DFT results

With r2SCAN, we obtain for Co4PtB3 in I4/mcm a formation energy of 0.0 eV/atom. Calculations on a neutral Ni vacancy in NiPt8 in I4/mmm (Ni-rich) with r2SCAN yield a formation energy of 1.0 eV. Calculations on Pb3VO4(PO4) in R3m with r²SCAN+rVV10 yield a volume of 14 Å³/atom. With r2SCAN, we obtain for Co2BeSi in Fm-3m a mean surface energy of the equilibrium shape of 2.52 J/m², a flatness of the equilibrium shape of 1, an elongation of the equilibrium shape of 1, a sphericity of the equilibrium shape of 0.93 and a formation energy of a 5 nm particle of -0.305 eV per atom. With optB86b-vdW, we obtain for Sr3BeIn8I32 in Cm a net magnetic moment of 0.0 μB/atom. Calculations on Ge2MoN4 in P-6m2 (carriers: electrons) with HSE06 with spin-orbit coupling where it matters, over all directions yield a mean electron effective mass of 0.48 m_e. With HSE06, as a correction to r²SCAN+rVV10, we obtain for a (010)-oriented surface of GaVI2Br in Cmcm (against: Si) an ionisation energy by HSE06 of 5.24 eV and an electron affinity by HSE06 of 2.45 eV. With r2SCAN, we obtain for Pt2ThO4 in I41/a a density of 12.50 g/cm³, an energy above competing phases of 122 meV/atom and a cohesive energy of 6.06 eV/atom. Calculations on Ca2Ir3Ge5 in Ibam with r2SCAN yield a formation energy of -0.6 eV/atom. As measured, AlN (P63mc) has a shear modulus of 131 GPa (ceramic, average over several tests, plate impact tests) and a Young's modulus of 308 GPa (ceramic, 298 K, dense). With r2SCAN, we obtain for AlN in R-3 a shear modulus of 95 GPa and a Young's modulus of 243 GPa. Calculations on Pb2Sn5O14 in P42/mnm with r2SCAN yield a density of 7.69 g/cm³, an energy above competing phases of 10 meV/atom and a cohesive energy of 4.50 eV/atom. Calculations on AgAu2Al3O6 in C2/m with the study of doping limits (r²SCAN, against HSE06's band edges) yield a n-type doping limit below the conduction-band bottom of 1.14 eV and a p-type doping limit above the valence-band top of -1.99 eV. With r2SCAN, we obtain for La5Ni2Si3 in Cmcm a calculated band gap of 0.0 eV. With r2SCAN, we obtain for TiMoGa6 in Cmcm a net magnetic moment of 0.0 μB/atom. With HSE06, we obtain for Zn2PdO4 in Cmmm a net magnetic moment of 0.0 μB/atom. Calculations on CoTi2Te4 in P2/c with r2SCAN yield a bulk modulus of 52 GPa.